{"formula": "YLuLa2O6", "sg": "Pm, No. 6", "xc": "PBEsol", "effective mass of electrons [m_e]": 1.29}
{"formula": "AlGaInLuO6", "sg": "Cm, No. 8", "xc": "PBE+D3", "effective mass of electrons [m_e]": 0.28}